[PET-OMAD-S (machine-learned potential)] BaSrCd₂Hg₂ (Imm2): shear modulus (Hill average) = 14.94 GPa, Young's modulus (Hill average) = 39.24 GPa, highest zone-centre vibration of the computed cell = 130.0 cm⁻¹, energy of mixing from BaSrHg4 and BaSrCd4 in the F-43m structure = -14.71 meV/atom, Poisson's ratio (Hill average) = 0.314, longitudinal speed of sound in a polycrystal = 2.533 km/s
[MACE-MPA-0 (machine-learned potential)] Pd₂NiSb₆ (P3̄1m): shear modulus (Hill average) = 30.41 GPa, Young's modulus (Hill average) = 80.63 GPa, elastic constant C11 = 113.6 GPa, elastic constant C12 = 54.93 GPa, elastic constant C13 = 66.57 GPa, elastic constant C33 = 92.43 GPa
[PET-OMat-S+D3(BJ) (machine-learned potential)] Cs₂AuP (Cmcm): shear modulus (Hill average) = 7.06 GPa, Young's modulus (Hill average) = 18.73 GPa, highest zone-centre vibration of the computed cell = 290.5 cm⁻¹, Poisson's ratio (Hill average) = 0.327, longitudinal speed of sound in a polycrystal = 2.142 km/s, transverse speed of sound in a polycrystal = 1.086 km/s
[DFT-PBEsol] K₂C₄N₄IBr (C2/m): shear modulus (Hill average) = 3.32 GPa, Young's modulus (Hill average) = 9.01 GPa, highest zone-centre vibration of the computed cell = 2159 cm⁻¹, Poisson's ratio (Hill average) = 0.357, longitudinal speed of sound in a polycrystal = 2.609 km/s, transverse speed of sound in a polycrystal = 1.231 km/s
[MACE-MPA-0 (machine-learned potential)] Mg₃Au₂Ag₂ (R3̄m): shear modulus (Hill average) = 17.08 GPa, Young's modulus (Hill average) = 47.21 GPa, elastic constant C11 = 116.5 GPa, elastic constant C12 = 53.38 GPa, elastic constant C13 = 33.81 GPa, elastic constant C33 = 125.6 GPa
[PET-OMat-S+D3(BJ) (machine-learned potential)] Ag₂ZnBr₄ (P4̄2m): shear modulus (Hill average) = 3.99 GPa, Young's modulus (Hill average) = 11.16 GPa, elastic constant C11 = 22.59 GPa, elastic constant C12 = 13.20 GPa, elastic constant C13 = 19.62 GPa, elastic constant C33 = 25.89 GPa
[PET-OMat-S (machine-learned potential)] Hf₆NiGa₂ (P6̄2m): shear modulus (Hill average) = 50.75 GPa, Young's modulus (Hill average) = 132.7 GPa, elastic constant C11 = 184.6 GPa, elastic constant C12 = 76.86 GPa, elastic constant C13 = 95.52 GPa, elastic constant C33 = 133.2 GPa
[DFT-HSE06] LiSrSb (P4/nmm): shear modulus (Hill average) = 25.66 GPa, Young's modulus (Hill average) = 62.03 GPa, elastic constant C11 = 76.86 GPa, elastic constant C12 = 13.65 GPa, elastic constant C13 = 23.59 GPa, elastic constant C33 = 47.89 GPa
[DFT-r2SCAN] AgIn₂AsTe₂ (I4̄m2): shear modulus (Hill average) = 17.24 GPa, Young's modulus (Hill average) = 46.03 GPa, Poisson's ratio (Hill average) = 0.335, longitudinal speed of sound in a polycrystal = 3.471 km/s, transverse speed of sound in a polycrystal = 1.730 km/s, elastic Debye temperature = 181.9 K
[SevenNet-0 (machine-learned potential)] SrCa₂LaNi₈ (R3m): shear modulus (Hill average) = 27.35 GPa, Young's modulus (Hill average) = 74.64 GPa, elastic constant C11 = 134.3 GPa, elastic constant C12 = 74.78 GPa, elastic constant C13 = 67.03 GPa, elastic constant C33 = 140.4 GPa
[MACE-MPA-0 (machine-learned potential)] Zr6ON3 (R3): shear modulus (Hill average) = 94.58 GPa, Young's modulus (Hill average) = 244.2 GPa, highest zone-centre vibration of the computed cell = 513.6 cm⁻¹, energy of mixing from Zr3O2 and Zr3N2 in the R-3c structure = 9.278 meV/atom, Poisson's ratio (Hill average) = 0.291, longitudinal speed of sound in a polycrystal = 6.838 km/s
[DFT-r2SCAN] Ag2CdGeSe2Te2 (Fmm2): shear modulus (Hill average) = 13.89 GPa, Young's modulus (Hill average) = 37.94 GPa, Poisson's ratio (Hill average) = 0.366, longitudinal speed of sound in a polycrystal = 3.374 km/s, transverse speed of sound in a polycrystal = 1.551 km/s, elastic Debye temperature = 168.8 K
[PET-OMat-S (machine-learned potential)] Al₃InPSb₃ (Pm): shear modulus (Hill average) = 26.73 GPa, Young's modulus (Hill average) = 68.00 GPa, highest zone-centre vibration of the computed cell = 409.8 cm⁻¹, energy of mixing from Al4PSb3 and In4PSb3 in the R3m structure = -3.071 meV/atom, Poisson's ratio (Hill average) = 0.272, Vickers hardness (empirical estimate) = 4.036 GPa
[PET-OMat-S (machine-learned potential)] TiPtCuAl (F-43m): shear modulus (Hill average) = 39.06 GPa, Young's modulus (Hill average) = 108.4 GPa, elastic constant C11 = 174.5 GPa, elastic constant C12 = 153.0 GPa, elastic constant C44 = 85.31 GPa, Poisson's ratio (Hill average) = 0.387
[PET-MAD-S 1.6 (machine-learned potential)] Zn₅IrPd₁₀ (Immm): shear modulus (Hill average) = 46.18 GPa, Young's modulus (Hill average) = 125.8 GPa, highest zone-centre vibration of the computed cell = 229.4 cm⁻¹, Poisson's ratio (Hill average) = 0.361, longitudinal speed of sound in a polycrystal = 4.301 km/s, transverse speed of sound in a polycrystal = 2.003 km/s
[EAM (force field)] Fe₂CoPdNi₂ (C2/m): shear modulus (Hill average) = 37.47 GPa, Young's modulus (Hill average) = 103.9 GPa, Poisson's ratio (Hill average) = 0.386, longitudinal speed of sound in a polycrystal = 4.699 km/s, transverse speed of sound in a polycrystal = 2.025 km/s, elastic Debye temperature = 297.9 K
[PET-OMAD-S (machine-learned potential)] Sc₂Ti₂SiGe (Imma): shear modulus (Hill average) = 54.75 GPa, Young's modulus (Hill average) = 137.3 GPa, highest zone-centre vibration of the computed cell = 319.3 cm⁻¹, energy of mixing from ScTiSi and ScTiGe in the P4/nmm structure = 1.014 meV/atom, Poisson's ratio (Hill average) = 0.254, longitudinal speed of sound in a polycrystal = 6.098 km/s
[DFT-HSE06] MgAgAs-type TiPtGe: shear modulus (Hill average) = 72.37 GPa, Young's modulus (Hill average) = 190.7 GPa, elastic constant C11 = 238.6 GPa, elastic constant C12 = 141.7 GPa, elastic constant C44 = 94.71 GPa, Poisson's ratio (Hill average) = 0.317
[DFT-HSE06] Ta4Mo3Ir (Pmmm): shear modulus (Hill average) = 103.0 GPa, Young's modulus (Hill average) = 273.4 GPa, Poisson's ratio (Hill average) = 0.327
[MACE-MPA-0 (machine-learned potential)] Ti3Co4Ge4 (Immm): shear modulus (Hill average) = 72.98 GPa, Young's modulus (Hill average) = 192.6 GPa, Poisson's ratio (Hill average) = 0.320, longitudinal speed of sound in a polycrystal = 6.135 km/s, transverse speed of sound in a polycrystal = 3.160 km/s, elastic Debye temperature = 438.8 K
[DFT-PBEsol] Ca₂H₃Cl (P3̄m1): shear modulus (Hill average) = 32.00 GPa, Young's modulus (Hill average) = 78.71 GPa, elastic constant C11 = 98.77 GPa, elastic constant C12 = 37.98 GPa, elastic constant C13 = 20.03 GPa, elastic constant C33 = 87.46 GPa
[DFT-PBEsol] Na₂LaYTe₂S₂ (P2/m): shear modulus (Hill average) = 21.23 GPa, Young's modulus (Hill average) = 52.73 GPa, highest zone-centre vibration of the computed cell = 230.4 cm⁻¹, Poisson's ratio (Hill average) = 0.242, longitudinal speed of sound in a polycrystal = 3.802 km/s, transverse speed of sound in a polycrystal = 2.219 km/s
[vdW-DF3-opt2] B1 zinc(II) oxide: shear modulus (Hill average) = 67.75 GPa, Young's modulus (Hill average) = 180.6 GPa, elastic constant C11 = 246.6 GPa, elastic constant C12 = 147.0 GPa, elastic constant C44 = 83.29 GPa, Poisson's ratio (Hill average) = 0.333; vs measured: ZnO (P63mc): shear modulus 47 GPa, Young's modulus 125 GPa (ceramic, approximate, extrapolated to zero porosity, ultrasonic velocity), Poisson's ratio 0.34
[EAM (force field)] Ag₄Al₅ (I4/mmm): shear modulus (Hill average) = 29.84 GPa, Young's modulus (Hill average) = 81.69 GPa, elastic constant C11 = 149.2 GPa, elastic constant C12 = 72.28 GPa, elastic constant C13 = 90.20 GPa, elastic constant C33 = 131.5 GPa